Relaxed structures from a DFT study of Pt on Si's site at the perfect screw dislocation in Si (Fd-3m)

They can include metastable forms and reference structures, such as a clean host or a free molecule. Learned potentials proposed many of the starting structures, and made any amorphous part.

The defect in the dipole's cell (PtSi575, charge -2), relaxed in r2SCAN:
576
Lattice="20.3435 -18.8596 1.9249 19.8426 18.8596 -1.9245 0 0 15.3992" pbc="T T T"
Si 28.895 9.823 -0.968
Si 26.661 9.084 -0.751
Si 13.285 8.971 -0.681
Si 24.445 5.944 -0.559
Si 13.28 6.615 -0.617
Si 15.507 9.774 -0.55
Si 24.417 13.009 -0.587
Si 17.769 5.878 -0.458
Si 19.989 6.682 -0.454
Si 19.979 9.038 -0.498
Si 22.202 9.841 -0.546
Si 15.505 12.132 -0.52
Si 22.194 12.2 -0.494
Si 17.726 12.933 -0.45
Si 17.798 3.523 -0.315
Si 17.704 15.288 -0.32
Si 19.916 16.102 -0.301
Si 15.74 0.369 -0.016
Si 22.364 0.421 -0.017
Si 39.054 0.385 0.006
Si 19.847 18.454 -0.049
Si 13.572 -0.445 0.057
Si 5.591 0.446 0.081
Si 28.81 0.574 0.153
Si 24.656 -3.486 0.419
Si 13.505 -2.804 0.367
Si 5.478 2.79 0.365
Si 34.522 3.475 0.378
Si 32.305 2.649 0.487
Si 11.318 -3.693 0.648
Si 26.865 -2.646 0.566
Si 7.711 3.512 0.618
Si 11.307 -6.012 0.718
Si 7.706 5.888 0.714
Si 30.029 6.69 0.83
Si 29.132 -9.004 0.944
Si 29.124 -6.626 0.881
Si 30.027 9.044 0.911
Si 9.056 -6.68 1.034
Si 9.92 9.026 0.984
Si 27.78 6.031 1.142
Si 9.921 6.659 1.062
Si 31.352 -5.885 1.195
Si 27.778 3.72 1.192
Si 12.158 9.77 1.198
Si 25.55 9.849 1.226
Si 31.341 -3.51 1.285
Si 25.547 12.214 1.29
Si 6.766 -2.659 1.371
Si 12.204 2.686 1.361
Si 14.411 5.849 1.353
Si 16.636 6.647 1.441
Si 23.335 6.697 1.394
Si 16.63 9.004 1.39
Si 23.326 9.057 1.363
Si 18.852 9.806 1.427
Si 14.379 12.916 1.392
Si 4.548 -3.487 1.491
Si 33.576 -2.797 1.528
Si 25.59 2.849 1.47
Si 14.427 3.491 1.501
Si 21.113 5.901 1.478
Si 18.843 12.161 1.469
Si 21.062 12.967 1.455
Si 10.284 -0.544 1.609
Si 18.926 2.737 1.642
Si 21.14 3.545 1.614
Si 21.033 15.321 1.596
Si 33.451 -0.453 1.798
Si 2.194 0.419 1.905
Si 12.403 0.361 1.891
Si 19.004 0.387 1.916
Si 35.681 0.359 1.903
Si 25.681 0.532 1.857
Si 16.794 -0.426 1.964
Si 6.671 -0.336 2.03
Si 23.485 -0.346 1.979
Si 19.149 -16.122 2.181
Si 21.36 -15.304 2.205
Si 21.313 -3.518 2.232
Si 16.835 -2.778 2.197
Si 21.341 -12.948 2.339
Si 19.095 -6.688 2.349
Si 14.622 -3.581 2.297
Si 23.536 -2.702 2.298
Si 35.643 2.703 2.258
Si 4.352 3.579 2.291
Si 16.878 -12.214 2.374
Si 23.56 -12.142 2.417
Si 16.874 -9.854 2.427
Si 19.096 -9.047 2.389
Si 14.633 -5.935 2.425
Si 21.317 -5.878 2.365
Si 14.655 -13.02 2.459
Si 23.562 -9.784 2.452
Si 25.785 -6.616 2.537
Si 10.153 -2.767 2.516
Si 31.161 3.487 2.524
Si 12.417 -9.078 2.619
Si 25.783 -8.975 2.594
Si 12.418 -6.731 2.63
Si 28.728 0.573 2.616
Si 27.997 -5.791 2.748
Si 27.987 -3.373 2.667
Si 8.811 2.87 2.664
Si 31.152 5.85 2.681
Si 8.705 0.563 2.935
Si 28.895 9.831 2.89
Si 7.935 -5.864 3.026
Si 28.917 2.855 3.021
Si 32.504 -6.737 3.114
Si 7.944 -3.496 3.149
Si 11.057 5.855 3.054
Si 26.67 6.71 3.135
Si 26.666 9.069 3.129
Si 30.235 -2.76 3.235
Si 11.059 3.488 3.195
Si 13.283 6.639 3.237
Si 13.277 9.002 3.171
Si 24.453 5.91 3.316
Si 19.976 9.031 3.349
Si 15.505 9.783 3.299
Si 22.199 9.832 3.302
Si 15.5 12.14 3.327
Si 24.413 12.999 3.253
Si 34.71 -3.587 3.441
Si 24.48 3.547 3.432
Si 17.761 5.87 3.388
Si 19.983 6.674 3.392
Si 22.192 12.191 3.352
Si 17.72 12.941 3.401
Si 36.924 -2.785 3.543
Si 3.399 -2.716 3.473
Si 15.569 2.702 3.482
Si 17.787 3.513 3.529
Si 17.696 15.298 3.531
Si 22.26 2.761 3.559
Si 19.908 16.108 3.554
Pt 26.841 -0.422 3.69
Si 3.239 -0.376 3.82
Si 36.863 -0.431 3.773
Si 15.613 0.36 3.837
Si 22.325 0.41 3.845
Si 32.429 0.363 3.827
Si 39.073 0.383 3.828
Si 19.827 18.458 3.823
Si 13.385 -0.453 3.937
Si 20.126 -0.402 3.864
Si 5.404 0.443 3.901
Si 22.486 -16.091 4.105
Si 18.019 -15.346 4.137
Si 17.955 -3.566 4.136
Si 20.169 -2.754 4.118
Si 30.269 -0.529 4.091
Si 13.489 -2.798 4.215
Si 5.464 2.8 4.217
Si 34.505 3.485 4.241
Si 17.998 -12.989 4.279
Si 24.68 -12.927 4.344
Si 20.218 -12.181 4.273
Si 20.213 -9.824 4.316
Si 15.754 -6.722 4.337
Si 22.431 -6.663 4.317
Si 17.972 -5.92 4.266
Si 24.646 -3.506 4.295
Si 13.537 -12.237 4.429
Si 15.754 -9.079 4.368
Si 22.435 -9.021 4.363
Si 24.653 -5.866 4.426
Si 32.28 2.682 4.376
Si 26.905 -12.148 4.518
Si 13.536 -9.884 4.499
Si 26.907 -9.792 4.533
Si 11.257 -3.521 4.463
Si 7.652 3.685 4.504
Si 11.265 -5.896 4.555
Si 26.835 -2.645 4.562
Si 7.666 6.005 4.579
Si 29.136 -6.667 4.712
Si 30.015 6.64 4.673
Si 29.134 -9.031 4.778
Si 9.927 9.031 4.834
Si 30.014 9.006 4.754
Si 9.05 -6.666 4.894
Si 9.918 6.671 4.907
Si 31.393 -6.012 5.026
Si 27.803 5.847 5.003
Si 31.408 -3.692 5.09
Si 27.815 3.458 5.078
Si 12.158 9.779 5.075
Si 25.536 9.869 5.072
Si 25.533 12.223 5.142
Si 6.774 -2.693 5.189
Si 12.213 2.656 5.237
Si 14.41 5.837 5.199
Si 23.325 6.696 5.239
Si 16.629 9.001 5.237
Si 23.32 9.057 5.212
Si 14.382 12.915 5.249
Si 4.554 -3.503 5.329
Si 25.617 2.635 5.309
Si 21.104 5.901 5.326
Si 16.634 6.642 5.29
Si 18.853 9.805 5.274
Si 18.847 12.163 5.314
Si 21.068 12.97 5.301
Si 33.594 -2.813 5.372
Si 14.434 3.474 5.353
Si 21.044 15.328 5.44
Si 8.689 0.537 5.458
Si 18.915 2.736 5.486
Si 21.128 3.546 5.458
Si 25.696 0.233 5.624
Si 33.623 -0.453 5.657
Si 6.57 -0.37 5.734
Si 18.982 0.384 5.735
Si 35.799 0.361 5.747
Si 16.787 -0.432 5.765
Si 23.439 -0.413 5.797
Si 2.191 0.416 5.802
Si 12.302 0.33 5.882
Si 19.154 -16.127 6.024
Si 16.825 -2.782 6.036
Si 21.366 -15.314 6.05
Si 14.613 -3.59 6.141
Si 21.269 -3.55 6.084
Si 35.661 2.7 6.098
Si 4.349 3.576 6.147
Si 21.343 -12.959 6.187
Si 16.872 -12.215 6.227
Si 19.088 -9.056 6.241
Si 19.081 -6.702 6.203
Si 21.298 -5.901 6.218
Si 23.479 -2.75 6.15
Si 14.651 -13.017 6.32
Si 23.562 -12.158 6.267
Si 16.868 -9.858 6.28
Si 23.556 -9.803 6.302
Si 14.627 -5.946 6.266
Si 12.402 -9.09 6.442
Si 25.784 -9.029 6.44
Si 12.403 -6.731 6.433
Si 25.781 -6.671 6.386
Si 8.818 2.758 6.371
Si 31.115 3.479 6.42
Si 28.011 -3.563 6.485
Si 10.161 -2.876 6.508
Si 31.129 5.847 6.544
Si 28.01 -5.913 6.598
Si 30.329 -0.582 6.637
Si 28.891 9.81 6.731
Si 10.268 -0.569 6.787
Si 7.918 -5.86 6.885
Si 30.254 -2.89 6.937
Si 11.041 5.85 6.898
Si 26.66 6.703 6.927
Si 26.659 9.057 6.946
Si 32.502 -6.726 7.008
Si 7.912 -3.495 7.028
Si 28.907 2.739 7.045
Si 11.028 3.481 7.017
Si 13.285 8.969 7.017
Si 24.457 5.87 7.129
Si 13.28 6.613 7.082
Si 15.506 9.773 7.148
Si 22.2 9.84 7.15
Si 24.416 13.01 7.112
Si 24.481 3.492 7.237
Si 17.767 5.877 7.24
Si 19.987 6.68 7.243
Si 19.977 9.037 7.2
Si 15.505 12.131 7.176
Si 22.193 12.2 7.204
Si 17.725 12.934 7.248
Si 34.712 -3.59 7.295
Si 3.418 -2.717 7.314
Si 15.583 2.709 7.34
Si 36.922 -2.784 7.403
Si 22.249 2.746 7.393
Si 17.795 3.522 7.381
Si 17.705 15.289 7.378
Si 19.916 16.105 7.398
Si 32.375 0.316 7.54
Si 19.846 18.457 7.645
Si 3.368 -0.374 7.677
Si 20.072 -0.411 7.701
Si 26.645 -0.419 7.723
Si 36.859 -0.433 7.661
Si 15.738 0.367 7.678
Si 22.276 0.397 7.661
Si 39.052 0.386 7.697
Si 13.57 -0.446 7.755
Si 5.592 0.446 7.781
Si 22.48 -16.091 7.965
Si 18.029 -15.341 7.981
Si 17.933 -3.567 7.986
Si 20.144 -2.76 7.969
Si 28.759 0.519 7.97
Si 18.003 -12.987 8.126
Si 20.221 -12.181 8.119
Si 17.957 -5.923 8.117
Si 24.641 -3.522 8.125
Si 13.502 -2.806 8.066
Si 5.479 2.789 8.065
Si 34.517 3.469 8.08
Si 24.681 -12.93 8.204
Si 20.213 -9.827 8.164
Si 15.744 -9.082 8.219
Si 22.435 -9.025 8.211
Si 15.739 -6.725 8.19
Si 22.428 -6.671 8.165
Si 32.3 2.642 8.195
Si 13.518 -12.231 8.283
Si 13.517 -9.867 8.348
Si 24.652 -5.877 8.267
Si 11.316 -3.698 8.347
Si 26.869 -2.727 8.301
Si 7.712 3.51 8.318
Si 26.899 -12.135 8.418
Si 26.906 -9.786 8.414
Si 11.304 -6.018 8.417
Si 7.707 5.884 8.416
Si 30.014 6.67 8.533
Si 29.145 -9.052 8.643
Si 29.149 -6.694 8.577
Si 30.019 9.028 8.611
Si 9.052 -6.69 8.733
Si 9.927 9.01 8.693
Si 27.764 5.995 8.847
Si 9.924 6.649 8.768
Si 31.363 -5.907 8.891
Si 27.751 3.674 8.911
Si 12.162 9.762 8.9
Si 25.55 9.844 8.916
Si 31.36 -3.531 8.975
Si 23.328 9.043 9.047
Si 25.546 12.21 8.985
Si 6.765 -2.659 9.07
Si 12.205 2.688 9.062
Si 14.411 5.849 9.053
Si 16.636 6.646 9.141
Si 23.338 6.677 9.069
Si 16.629 9.003 9.09
Si 18.851 9.805 9.126
Si 14.384 12.91 9.092
Si 4.548 -3.486 9.19
Si 33.59 -2.806 9.224
Si 25.57 2.773 9.202
Si 14.428 3.491 9.202
Si 21.112 5.895 9.172
Si 18.841 12.161 9.168
Si 21.059 12.968 9.152
Si 10.287 -0.544 9.31
Si 18.921 2.733 9.338
Si 21.136 3.539 9.305
Si 21.031 15.323 9.296
Si 33.474 -0.46 9.485
Si 25.499 0.418 9.547
Si 23.334 -0.393 9.639
Si 2.194 0.42 9.602
Si 12.407 0.362 9.592
Si 18.983 0.384 9.617
Si 35.697 0.358 9.593
Si 16.778 -0.429 9.665
Si 6.671 -0.335 9.73
Si 19.148 -16.122 9.877
Si 21.36 -15.305 9.903
Si 21.273 -3.544 9.926
Si 16.827 -2.782 9.899
Si 21.339 -12.951 10.038
Si 19.081 -6.701 10.049
Si 14.615 -3.585 9.998
Si 23.485 -2.734 9.98
Si 35.651 2.702 9.955
Si 4.353 3.579 9.991
Si 16.873 -12.22 10.074
Si 23.558 -12.148 10.117
Si 16.867 -9.862 10.128
Si 19.089 -9.057 10.089
Si 14.627 -5.94 10.125
Si 21.3 -5.897 10.065
Si 14.65 -13.027 10.159
Si 23.559 -9.792 10.152
Si 25.788 -6.635 10.236
Si 10.155 -2.768 10.216
Si 31.157 3.482 10.237
Si 12.41 -9.087 10.32
Si 25.781 -8.989 10.294
Si 12.412 -6.738 10.33
Si 28.044 -3.511 10.325
Si 28.026 -5.876 10.433
Si 8.812 2.869 10.365
Si 31.152 5.847 10.383
Si 28.805 0.553 10.488
Si 8.706 0.562 10.636
Si 28.895 9.833 10.588
Si 7.935 -5.866 10.723
Si 28.91 2.863 10.749
Si 32.511 -6.746 10.815
Si 7.945 -3.497 10.848
Si 11.058 5.856 10.762
Si 26.663 6.722 10.827
Si 26.664 9.076 10.823
Si 30.26 -2.785 10.923
Si 11.06 3.488 10.899
Si 13.285 6.639 10.94
Si 13.278 9.002 10.876
Si 24.412 12.999 10.949
Si 24.443 5.929 11.004
Si 19.977 9.03 11.047
Si 15.507 9.782 11.001
Si 22.201 9.829 10.989
Si 15.499 12.138 11.031
Si 22.193 12.189 11.045
Si 34.718 -3.594 11.142
Si 24.457 3.575 11.12
Si 17.764 5.869 11.088
Si 19.986 6.672 11.089
Si 17.719 12.94 11.102
Si 36.929 -2.786 11.243
Si 3.398 -2.715 11.172
Si 15.571 2.702 11.184
Si 17.79 3.512 11.229
Si 17.695 15.296 11.235
Si 22.249 2.764 11.256
Si 19.907 16.107 11.255
Si 26.777 -0.348 11.405
Si 3.237 -0.375 11.519
Si 36.874 -0.432 11.47
Si 15.617 0.361 11.546
Si 22.288 0.415 11.545
Si 32.511 0.357 11.531
Si 39.08 0.385 11.526
Si 19.825 18.458 11.525
Si 13.388 -0.452 11.641
Si 20.101 -0.402 11.57
Si 5.403 0.443 11.6
Si 22.487 -16.091 11.803
Si 18.025 -15.344 11.836
Si 17.95 -3.567 11.838
Si 20.161 -2.753 11.82
Si 30.396 -0.557 11.798
Si 13.491 -2.797 11.918
Si 5.465 2.801 11.917
Si 34.52 3.49 11.941
Si 18 -12.988 11.978
Si 24.681 -12.928 12.045
Si 20.22 -12.178 11.972
Si 20.215 -9.821 12.016
Si 15.752 -6.722 12.038
Si 22.436 -6.657 12.013
Si 17.97 -5.921 11.967
Si 24.638 -3.489 11.964
Si 13.537 -12.238 12.129
Si 15.753 -9.079 12.068
Si 22.438 -9.016 12.062
Si 24.659 -5.851 12.115
Si 26.857 -2.666 12.093
Si 32.301 2.682 12.072
Si 26.905 -12.149 12.219
Si 13.535 -9.885 12.199
Si 26.909 -9.794 12.236
Si 11.258 -3.52 12.164
Si 7.652 3.687 12.204
Si 11.266 -5.895 12.254
Si 7.666 6.007 12.281
Si 29.147 -6.684 12.422
Si 30.025 6.661 12.372
Si 29.138 -9.042 12.487
Si 9.923 9.043 12.547
Si 30.021 9.023 12.453
Si 9.05 -6.664 12.592
Si 9.916 6.679 12.613
Si 31.401 -6.02 12.727
Si 27.806 5.902 12.702
Si 31.416 -3.701 12.797
Si 27.812 3.534 12.777
Si 12.157 9.783 12.779
Si 25.535 9.877 12.768
Si 25.533 12.228 12.84
Si 6.774 -2.693 12.888
Si 12.215 2.655 12.939
Si 14.412 5.838 12.901
Si 23.319 6.717 12.932
Si 16.631 9.001 12.938
Si 23.317 9.071 12.906
Si 4.554 -3.503 13.027
Si 25.586 2.795 13.041
Si 21.105 5.905 13.026
Si 16.637 6.642 12.991
Si 18.856 9.804 12.974
Si 18.848 12.161 13.014
Si 14.381 12.916 12.954
Si 21.07 12.966 12.999
Si 33.604 -2.816 13.072
Si 14.436 3.475 13.055
Si 21.044 15.324 13.139
Si 8.688 0.537 13.159
Si 18.918 2.737 13.19
Si 21.13 3.549 13.162
Si 25.688 0.454 13.326
Si 33.672 -0.458 13.368
Si 6.568 -0.37 13.434
Si 16.799 -0.428 13.478
Si 23.472 -0.368 13.467
Si 2.19 0.417 13.503
Si 18.997 0.387 13.457
Si 35.833 0.362 13.454
Si 12.303 0.33 13.585
Si 19.159 -16.124 13.723
Si 16.832 -2.778 13.742
Si 21.37 -15.311 13.75
Si 14.619 -3.585 13.844
Si 21.294 -3.524 13.779
Si 23.511 -2.71 13.834
Si 35.672 2.702 13.799
Si 4.35 3.579 13.848
Si 21.347 -12.954 13.886
Si 16.88 -12.207 13.927
Si 19.096 -9.045 13.941
Si 19.093 -6.688 13.902
Si 21.313 -5.881 13.915
Si 14.66 -13.011 14.019
Si 23.566 -12.15 13.967
Si 16.875 -9.85 13.979
Si 23.562 -9.793 14.001
Si 14.632 -5.94 13.966
Si 12.408 -9.08 14.142
Si 25.789 -9.01 14.136
Si 12.409 -6.723 14.133
Si 25.786 -6.646 14.078
Si 28.003 -3.486 14.14
Si 8.818 2.758 14.071
Si 31.138 3.501 14.105
Si 10.162 -2.875 14.208
Si 31.144 5.866 14.24
Si 28.008 -5.854 14.271
Si 30.384 -0.573 14.296
Si 10.268 -0.569 14.487
Si 7.919 -5.857 14.583
Si 30.256 -2.872 14.632
Si 11.041 5.851 14.598
Si 26.66 6.739 14.632
Si 32.499 -6.721 14.717
Si 7.913 -3.493 14.727
Si 28.925 2.796 14.706
Si 11.028 3.481 14.717
Si 34.707 -3.59 15.003
Si 3.418 -2.718 15.014
Si 15.586 2.71 15.041
Si 24.46 3.597 14.953
Si 36.919 -2.784 15.106
Si 22.26 2.769 15.102
Si 32.403 0.325 15.232
Si 3.366 -0.375 15.377
Si 20.136 -0.393 15.416
Si 36.863 -0.435 15.377
Si 26.684 -0.329 15.353
Si 22.481 -16.089 15.665
Si 18.037 -15.337 15.681
Si 17.957 -3.553 15.687
Si 20.175 -2.744 15.673
Si 18.009 -12.982 15.825
Si 20.226 -12.173 15.819
Si 17.971 -5.911 15.816
Si 24.683 -12.924 15.904
Si 20.221 -9.817 15.864
Si 15.754 -9.071 15.918
Si 22.442 -9.011 15.91
Si 15.75 -6.714 15.889
Si 22.441 -6.653 15.863
Si 13.53 -12.217 15.98
Si 13.526 -9.854 16.046
Si 24.663 -5.847 15.961
Si 26.9 -12.125 16.116
Si 26.905 -9.772 16.112
